DFT results

fluorinated α-Al2O3(1-102) with 8.2 terminal and 8.2 bridging F per nm², surface O atom (bonded to 3 Al; 2.5 Å below the adsorbate-free surface's top heavy atom; one of 2 alike) beside reacted HfCl4 (split into Cl3Hf (on F) and Cl (on Al)), θ = 0.82 nm⁻² by r2SCAN+rVV10 (remark: the surface is metastable, as it has a lower form; other products may be lower) -> shortest bond length O-Al 1.76 Å, longest bond length O-Al 1.84 Å